First-principles data

[HSE06 (partly with r²SCAN force constants) + T-matrix and Boltzmann transport] IGZO (space group R3m), Mg_In center, ordered structure, +1 charge state, defect concentration 1×10²⁰ cm⁻³, electron-phonon scattering neglected (remark: the same calculation in r2SCAN missed its lab check on dopants that give free carriers; the defect's scattering is probably a little low; the real, disordered material conducts heat much less well): mean phonon relaxation rate due to defect scattering at 0.5 THz = 0.065 ns⁻¹, mean phonon relaxation rate due to defect scattering at 1 THz = 1.0 ns⁻¹, mean phonon relaxation rate due to defect scattering at 1.5 THz = 6.1 ns⁻¹, mean phonon relaxation rate due to defect scattering at 2 THz = 17 ns⁻¹, mean phonon relaxation rate due to defect scattering at 3 THz = 63 ns⁻¹, mean phonon relaxation rate due to defect scattering at 4 THz = 97 ns⁻¹
[HSE06 (partly with r²SCAN force constants) + T-matrix and Boltzmann transport] diamond cubic Si (space group Fd-3m), Ti on Si's site, neutral, 1e20 defects/cm³ (remark: the same calculation in r2SCAN missed its lab check; from a small supercell, whose images affect the defect strongly): mean phonon relaxation rate due to defect scattering at 1 THz = 0.38 ns⁻¹, mean phonon relaxation rate due to defect scattering at 1.5 THz = 2.3 ns⁻¹, mean phonon relaxation rate due to defect scattering at 2 THz = 10 ns⁻¹, mean phonon relaxation rate due to defect scattering at 3 THz = 290 ns⁻¹, mean phonon relaxation rate due to defect scattering at 4 THz = 210 ns⁻¹, mean phonon relaxation rate due to defect scattering at 6 THz = 130 ns⁻¹
[PBEsol (partly with r²SCAN force constants) + T-matrix and Boltzmann transport] gallium monoarsenide, Na_Ga center, 1×10²⁰ cm⁻³ of defects in the -2 charge state, neglecting phonon-carrier scattering (remark: the same calculation in r2SCAN missed its lab check on dopants that give free carriers; the defect's scattering is probably a little low; rough, as an atom is too loosely held to be harmonic): mean phonon relaxation rate due to defect scattering at 0.5 THz = 0.48 ns⁻¹, mean phonon relaxation rate due to defect scattering at 1 THz = 74 ns⁻¹, mean phonon relaxation rate due to defect scattering at 1.5 THz = 73 ns⁻¹, mean phonon relaxation rate due to defect scattering at 2 THz = 85 ns⁻¹, mean phonon relaxation rate due to defect scattering at 3 THz = 60 ns⁻¹, mean phonon relaxation rate due to defect scattering at 4 THz = 33 ns⁻¹
[r²SCAN + T-matrix and Boltzmann transport] zinc-blende AlP (space group F-43m), O on P's site, charge -1, O relaxed off the site, no free-carrier scattering, 1e20 defects/cm³ (remark: this method missed its lab check on dopants that give free carriers; the defect's scattering is probably a little low): mean phonon relaxation rate due to defect scattering at 1 THz = 0.23 ns⁻¹, mean phonon relaxation rate due to defect scattering at 1.5 THz = 1.3 ns⁻¹, mean phonon relaxation rate due to defect scattering at 2 THz = 5.0 ns⁻¹, mean phonon relaxation rate due to defect scattering at 3 THz = 49 ns⁻¹, mean phonon relaxation rate due to defect scattering at 4 THz = 95 ns⁻¹, mean phonon relaxation rate due to defect scattering at 6 THz = 130 ns⁻¹
[r²SCAN + T-matrix and Boltzmann transport] alpha-Ga2O3 (space group R-3c), C on Ga's site, charge +1, C relaxed off the site, no free-carrier scattering, 1e20 defects/cm³ (remark: this method missed its lab check on dopants that give free carriers; the defect's scattering is probably a little low): mean phonon relaxation rate due to defect scattering at 1.5 THz = 5.3 ns⁻¹, mean phonon relaxation rate due to defect scattering at 2 THz = 17 ns⁻¹, mean phonon relaxation rate due to defect scattering at 3 THz = 84 ns⁻¹, mean phonon relaxation rate due to defect scattering at 4 THz = 140 ns⁻¹, mean phonon relaxation rate due to defect scattering at 6 THz = 140 ns⁻¹, mean phonon relaxation rate due to defect scattering at 8 THz = 180 ns⁻¹
[PBEsol (partly with r²SCAN force constants) + T-matrix and Boltzmann transport] α-aluminum(III) oxide, N_O center, uncharged, spin moment 1 μ_B per defect, 1e20 defects per cm³ (remark: the same calculation in r2SCAN missed its lab check; leaves out scattering by the defect's spin or reorientation): mean phonon relaxation rate due to defect scattering at 2 THz = 0.053 ns⁻¹, mean phonon relaxation rate due to defect scattering at 3 THz = 0.30 ns⁻¹, mean phonon relaxation rate due to defect scattering at 4 THz = 1.1 ns⁻¹, mean phonon relaxation rate due to defect scattering at 6 THz = 9.8 ns⁻¹, mean phonon relaxation rate due to defect scattering at 8 THz = 29 ns⁻¹, mean phonon relaxation rate due to defect scattering at 12 THz = 47 ns⁻¹
[r²SCAN + T-matrix and Boltzmann transport] cubic boron nitride, S_N center, 1×10²⁰ cm⁻³ of defects in the +1 charge state, neglecting phonon-carrier scattering (remark: this method missed its lab check on dopants that give free carriers; the defect's scattering is probably a little low): mean phonon relaxation rate due to defect scattering at 3 THz = 0.059 ns⁻¹, mean phonon relaxation rate due to defect scattering at 4 THz = 0.20 ns⁻¹, mean phonon relaxation rate due to defect scattering at 6 THz = 1.2 ns⁻¹, mean phonon relaxation rate due to defect scattering at 8 THz = 5.1 ns⁻¹, mean phonon relaxation rate due to defect scattering at 12 THz = 94 ns⁻¹, mean phonon relaxation rate due to defect scattering at 16 THz = 100 ns⁻¹
[HSE06 (partly with r²SCAN force constants) + T-matrix and Boltzmann transport] gallium monophosphide, H_P center, 1×10²⁰ cm⁻³ defects in the +2 charge state, H displaced from the lattice site on relaxation, without phonon–carrier scattering (remark: the same calculation in r2SCAN missed its lab check on dopants that give free carriers; the defect's scattering is probably a little low; rough, as an atom is too loosely held to be harmonic): mean phonon relaxation rate due to defect scattering at 0.5 THz = 0.17 ns⁻¹, mean phonon relaxation rate due to defect scattering at 1 THz = 3.6 ns⁻¹, mean phonon relaxation rate due to defect scattering at 1.5 THz = 34 ns⁻¹, mean phonon relaxation rate due to defect scattering at 2 THz = 170 ns⁻¹, mean phonon relaxation rate due to defect scattering at 3 THz = 96 ns⁻¹
[r²SCAN + T-matrix and Boltzmann transport] diamond (carbon), N_C center, 1×10²⁰ cm⁻³ of defects in the -1 charge state, neglecting phonon-carrier scattering (remark: this method missed its lab check on dopants that give free carriers): mean phonon relaxation rate due to defect scattering at 4 THz = 0.21 ns⁻¹, mean phonon relaxation rate due to defect scattering at 6 THz = 1.2 ns⁻¹, mean phonon relaxation rate due to defect scattering at 8 THz = 4.7 ns⁻¹, mean phonon relaxation rate due to defect scattering at 12 THz = 48 ns⁻¹, mean phonon relaxation rate due to defect scattering at 16 THz = 130 ns⁻¹, mean phonon relaxation rate due to defect scattering at 24 THz = 68 ns⁻¹
[HSE06 (partly with r²SCAN force constants) + T-matrix and Boltzmann transport] rutile germanium(IV) oxide, C_O center, neutral point defects, number density 1·10²⁰ cm⁻³ (remark: the same calculation in r2SCAN missed its lab check; the change in the bonds probably reaches beyond the atoms calculated): mean phonon relaxation rate due to defect scattering at 1.5 THz = 0.27 ns⁻¹, mean phonon relaxation rate due to defect scattering at 2 THz = 0.90 ns⁻¹, mean phonon relaxation rate due to defect scattering at 3 THz = 6.6 ns⁻¹, mean phonon relaxation rate due to defect scattering at 4 THz = 41 ns⁻¹, mean phonon relaxation rate due to defect scattering at 6 THz = 48 ns⁻¹, mean phonon relaxation rate due to defect scattering at 8 THz = 28 ns⁻¹
[HSE06 (partly with r²SCAN force constants) + T-matrix and Boltzmann transport] zinc-blende AlAs (space group F-43m), interstitial Cu, charge +1, no free-carrier scattering, 1e20 defects/cm³ (remark: the same calculation in r2SCAN missed its lab check on dopants that give free carriers; the defect's scattering is probably a little low): mean phonon relaxation rate due to defect scattering at 0.5 THz = 0.016 ns⁻¹, mean phonon relaxation rate due to defect scattering at 1 THz = 0.47 ns⁻¹, mean phonon relaxation rate due to defect scattering at 1.5 THz = 10 ns⁻¹, mean phonon relaxation rate due to defect scattering at 2 THz = 170 ns⁻¹, mean phonon relaxation rate due to defect scattering at 3 THz = 69 ns⁻¹, mean phonon relaxation rate due to defect scattering at 4 THz = 110 ns⁻¹
[r²SCAN + T-matrix and Boltzmann transport] 3C-carborundum (space group F-43m), Ge_C center, neutral point defects, number density 1·10²⁰ cm⁻³ (remark: this method missed its lab check): mean phonon relaxation rate due to defect scattering at 2 THz = 0.46 ns⁻¹, mean phonon relaxation rate due to defect scattering at 3 THz = 3.7 ns⁻¹, mean phonon relaxation rate due to defect scattering at 4 THz = 28 ns⁻¹, mean phonon relaxation rate due to defect scattering at 6 THz = 270 ns⁻¹, mean phonon relaxation rate due to defect scattering at 8 THz = 110 ns⁻¹, mean phonon relaxation rate due to defect scattering at 12 THz = 94 ns⁻¹
[HSE06 (partly with r²SCAN force constants) + T-matrix and Boltzmann transport] aluminium nitride, Si_i center, 1×10²⁰ cm⁻³ of defects in the +2 charge state, neglecting phonon-carrier scattering (remark: the same calculation in r2SCAN missed its lab check on dopants that give free carriers; the defect's scattering is probably a little low; rough, as a distortion around the defect is nearly unstable): mean phonon relaxation rate due to defect scattering at 2 THz = 160 ns⁻¹, mean phonon relaxation rate due to defect scattering at 3 THz = 19 ns⁻¹, mean phonon relaxation rate due to defect scattering at 4 THz = 33 ns⁻¹, mean phonon relaxation rate due to defect scattering at 6 THz = 150 ns⁻¹, mean phonon relaxation rate due to defect scattering at 8 THz = 190 ns⁻¹, mean phonon relaxation rate due to defect scattering at 12 THz = 230 ns⁻¹
[r²SCAN + T-matrix and Boltzmann transport] MgO (space group Fm-3m), As on O's site, charge -1, no free-carrier scattering, 1e20 defects/cm³ (remark: this method missed its lab check on dopants that give free carriers; the defect's scattering is probably a little low): mean phonon relaxation rate due to defect scattering at 2 THz = 0.89 ns⁻¹, mean phonon relaxation rate due to defect scattering at 3 THz = 5.8 ns⁻¹, mean phonon relaxation rate due to defect scattering at 4 THz = 37 ns⁻¹, mean phonon relaxation rate due to defect scattering at 6 THz = 340 ns⁻¹, mean phonon relaxation rate due to defect scattering at 8 THz = 190 ns⁻¹, mean phonon relaxation rate due to defect scattering at 12 THz = 280 ns⁻¹
[PBEsol (partly with r²SCAN force constants) + T-matrix and Boltzmann transport] cubic BAs (space group F-43m), P on B's site, charge +1, 1 unpaired electron, no free-carrier scattering, 1e20 defects/cm³ (remark: the same calculation in r2SCAN missed its lab check on dopants that give free carriers; leaves out scattering by the defect's spin or reorientation; rough, as its electronic state depends on the k-points): mean phonon relaxation rate due to defect scattering at 1.5 THz = 2.1 ns⁻¹, mean phonon relaxation rate due to defect scattering at 2 THz = 12 ns⁻¹, mean phonon relaxation rate due to defect scattering at 3 THz = 280 ns⁻¹, mean phonon relaxation rate due to defect scattering at 4 THz = 72 ns⁻¹, mean phonon relaxation rate due to defect scattering at 6 THz = 49 ns⁻¹, mean phonon relaxation rate due to defect scattering at 8 THz = 41 ns⁻¹
[HSE06 (partly with r²SCAN force constants) + T-matrix and Boltzmann transport] cubic boron monophosphide, Y_B center, 1×10²⁰ cm⁻³ neutral defects, Y displaced from the lattice site after relaxation (remark: the same calculation in r2SCAN missed its lab check; from a small supercell, whose images affect the defect strongly): mean phonon relaxation rate due to defect scattering at 1.5 THz = 0.76 ns⁻¹, mean phonon relaxation rate due to defect scattering at 2 THz = 7.1 ns⁻¹, mean phonon relaxation rate due to defect scattering at 3 THz = 39 ns⁻¹, mean phonon relaxation rate due to defect scattering at 4 THz = 160 ns⁻¹, mean phonon relaxation rate due to defect scattering at 6 THz = 130 ns⁻¹, mean phonon relaxation rate due to defect scattering at 8 THz = 170 ns⁻¹
[PBEsol (partly with r²SCAN force constants) + T-matrix and Boltzmann transport] bixbyite In2O3 (space group Ia-3), F on O's site, charge +1, no free-carrier scattering, 1e20 defects/cm³ (remark: the same calculation in r2SCAN missed its lab check on dopants that give free carriers; the defect's scattering is probably a little low; the change in the bonds probably reaches beyond the atoms calculated): mean phonon relaxation rate due to defect scattering at 0.5 THz = 0.0042 ns⁻¹, mean phonon relaxation rate due to defect scattering at 1 THz = 0.078 ns⁻¹, mean phonon relaxation rate due to defect scattering at 1.5 THz = 0.47 ns⁻¹, mean phonon relaxation rate due to defect scattering at 2 THz = 1.9 ns⁻¹, mean phonon relaxation rate due to defect scattering at 3 THz = 13 ns⁻¹, mean phonon relaxation rate due to defect scattering at 4 THz = 17 ns⁻¹
[HSE06 (partly with r²SCAN force constants) + T-matrix and Boltzmann transport] gallium mononitride, Sb_Ga center, neutral point defects, number density 1·10²⁰ cm⁻³ (remark: the same calculation in r2SCAN missed its lab check): mean phonon relaxation rate due to defect scattering at 1 THz = 0.28 ns⁻¹, mean phonon relaxation rate due to defect scattering at 1.5 THz = 2.3 ns⁻¹, mean phonon relaxation rate due to defect scattering at 2 THz = 18 ns⁻¹, mean phonon relaxation rate due to defect scattering at 3 THz = 150 ns⁻¹, mean phonon relaxation rate due to defect scattering at 4 THz = 67 ns⁻¹, mean phonon relaxation rate due to defect scattering at 6 THz = 62 ns⁻¹
[r²SCAN + T-matrix and Boltzmann transport] indium monophosphide, Ca_In center, 1×10²⁰ cm⁻³ of defects in the -1 charge state, neglecting phonon-carrier scattering (remark: this method missed its lab check on dopants that give free carriers; the defect's scattering is probably a little low): mean phonon relaxation rate due to defect scattering at 0.5 THz = 0.16 ns⁻¹, mean phonon relaxation rate due to defect scattering at 1 THz = 4.0 ns⁻¹, mean phonon relaxation rate due to defect scattering at 1.5 THz = 52 ns⁻¹, mean phonon relaxation rate due to defect scattering at 2 THz = 49 ns⁻¹, mean phonon relaxation rate due to defect scattering at 3 THz = 27 ns⁻¹
[PBEsol (partly with r²SCAN force constants) + T-matrix and Boltzmann transport] gallium(III) antimonide, Si_Sb center, 1×10²⁰ cm⁻³ of defects in the -1 charge state, neglecting phonon-carrier scattering (remark: the same calculation in r2SCAN missed its lab check on dopants that give free carriers; the defect's scattering is probably a little low; the host's gap nearly or wholly closes in this functional): mean phonon relaxation rate due to defect scattering at 0.5 THz = 0.043 ns⁻¹, mean phonon relaxation rate due to defect scattering at 1 THz = 0.96 ns⁻¹, mean phonon relaxation rate due to defect scattering at 1.5 THz = 11 ns⁻¹, mean phonon relaxation rate due to defect scattering at 2 THz = 37 ns⁻¹, mean phonon relaxation rate due to defect scattering at 3 THz = 17 ns⁻¹
[PBEsol (partly with r²SCAN force constants) + T-matrix and Boltzmann transport] monoclinic ZrO2 (space group P21/c), As on Zr's site, charge -1, no free-carrier scattering, 1e20 defects/cm³ (remark: the same calculation in r2SCAN missed its lab check on dopants that give free carriers; the defect's scattering is probably a little low; the host's anharmonic force constants fit less well than usual): mean phonon relaxation rate due to defect scattering at 1.5 THz = 0.77 ns⁻¹, mean phonon relaxation rate due to defect scattering at 2 THz = 2.7 ns⁻¹, mean phonon relaxation rate due to defect scattering at 3 THz = 23 ns⁻¹, mean phonon relaxation rate due to defect scattering at 4 THz = 62 ns⁻¹, mean phonon relaxation rate due to defect scattering at 6 THz = 71 ns⁻¹, mean phonon relaxation rate due to defect scattering at 8 THz = 95 ns⁻¹
[r²SCAN + T-matrix and Boltzmann transport] rutile tin(IV) oxide, In_Sn center, 1×10²⁰ cm⁻³ of defects in the -1 charge state, neglecting phonon-carrier scattering (remark: this method missed its lab check on dopants that give free carriers; the defect's scattering is probably a little low): mean phonon relaxation rate due to defect scattering at 1.5 THz = 0.10 ns⁻¹, mean phonon relaxation rate due to defect scattering at 2 THz = 0.38 ns⁻¹, mean phonon relaxation rate due to defect scattering at 3 THz = 11 ns⁻¹, mean phonon relaxation rate due to defect scattering at 4 THz = 15 ns⁻¹, mean phonon relaxation rate due to defect scattering at 6 THz = 22 ns⁻¹, mean phonon relaxation rate due to defect scattering at 8 THz = 40 ns⁻¹
[HSE06 (partly with r²SCAN force constants) + T-matrix and Boltzmann transport] baddeleyite-type hafnium(IV) oxide, Si_Hf center, 1×10²⁰ cm⁻³ neutral defects, Si displaced from the lattice site after relaxation (remark: the same calculation in r2SCAN missed its lab check; the host's anharmonic force constants fit less well than usual): mean phonon relaxation rate due to defect scattering at 1.5 THz = 9.1 ns⁻¹, mean phonon relaxation rate due to defect scattering at 2 THz = 37 ns⁻¹, mean phonon relaxation rate due to defect scattering at 3 THz = 92 ns⁻¹, mean phonon relaxation rate due to defect scattering at 4 THz = 110 ns⁻¹, mean phonon relaxation rate due to defect scattering at 6 THz = 120 ns⁻¹, mean phonon relaxation rate due to defect scattering at 8 THz = 160 ns⁻¹
[HSE06 (partly with r²SCAN force constants) + T-matrix and Boltzmann transport] zinc-blende InAs (space group F-43m), Si on In's site, charge +1, no free-carrier scattering, 1e20 defects/cm³ (remark: the same calculation in r2SCAN missed its lab check on dopants that give free carriers; the defect's scattering is probably a little low): mean phonon relaxation rate due to defect scattering at 0.5 THz = 0.055 ns⁻¹, mean phonon relaxation rate due to defect scattering at 1 THz = 1.4 ns⁻¹, mean phonon relaxation rate due to defect scattering at 1.5 THz = 15 ns⁻¹, mean phonon relaxation rate due to defect scattering at 2 THz = 55 ns⁻¹
[HSE06 (partly with r²SCAN force constants) + T-matrix and Boltzmann transport] germanium, Au_Ge center, 1×10²⁰ cm⁻³ of defects in the -1 charge state, neglecting phonon-carrier scattering (remark: the same calculation in r2SCAN missed its lab check on dopants that give free carriers; rough, as its electronic state depends on the k-points; the force constants are rough): mean phonon relaxation rate due to defect scattering at 0.5 THz = 0.51 ns⁻¹, mean phonon relaxation rate due to defect scattering at 1 THz = 23 ns⁻¹, mean phonon relaxation rate due to defect scattering at 1.5 THz = 270 ns⁻¹, mean phonon relaxation rate due to defect scattering at 2 THz = 130 ns⁻¹, mean phonon relaxation rate due to defect scattering at 3 THz = 82 ns⁻¹, mean phonon relaxation rate due to defect scattering at 4 THz = 32 ns⁻¹
[HSE06 (partly with r²SCAN force constants) + T-matrix and Boltzmann transport] wurtzite beryllium monoxide, vacant O lattice site, 1×10²⁰ cm⁻³ of defects in the +2 charge state, neglecting phonon-carrier scattering (remark: the same calculation in r2SCAN missed its lab check on dopants that give free carriers; the defect's scattering is probably a little low; a lower structure may have been missed; this charge state may not be the stable one): mean phonon relaxation rate due to defect scattering at 3 THz = 1.8 ns⁻¹, mean phonon relaxation rate due to defect scattering at 4 THz = 5.9 ns⁻¹, mean phonon relaxation rate due to defect scattering at 6 THz = 34 ns⁻¹, mean phonon relaxation rate due to defect scattering at 8 THz = 120 ns⁻¹, mean phonon relaxation rate due to defect scattering at 12 THz = 150 ns⁻¹, mean phonon relaxation rate due to defect scattering at 16 THz = 150 ns⁻¹
[HSE06 (partly with r²SCAN force constants) + T-matrix and Boltzmann transport] zinc monoxide, Nb_Zn center, 1×10²⁰ cm⁻³ of defects in the +3 charge state, neglecting phonon-carrier scattering (remark: the same calculation in r2SCAN missed its lab check on dopants that give free carriers; the defect's scattering is probably a little low; the change in the bonds probably reaches beyond the atoms calculated; the longest shear waves are probably too slow): mean phonon relaxation rate due to defect scattering at 0.5 THz = 0.21 ns⁻¹, mean phonon relaxation rate due to defect scattering at 1 THz = 2.2 ns⁻¹
[PBEsol (partly with r²SCAN force constants) + T-matrix and Boltzmann transport] zinc-blende Ge0.5Si0.5, N_i center, ordered structure, -1 charge state, defect concentration 1×10²⁰ cm⁻³, electron-phonon scattering neglected (remark: the same calculation in r2SCAN missed its lab check on dopants that give free carriers; from a small supercell, whose images affect the defect strongly; the real, disordered material conducts heat much less well): mean phonon relaxation rate due to defect scattering at 0.5 THz = 0.050 ns⁻¹, mean phonon relaxation rate due to defect scattering at 1 THz = 1.1 ns⁻¹, mean phonon relaxation rate due to defect scattering at 1.5 THz = 16 ns⁻¹, mean phonon relaxation rate due to defect scattering at 2 THz = 120 ns⁻¹, mean phonon relaxation rate due to defect scattering at 3 THz = 73 ns⁻¹, mean phonon relaxation rate due to defect scattering at 4 THz = 61 ns⁻¹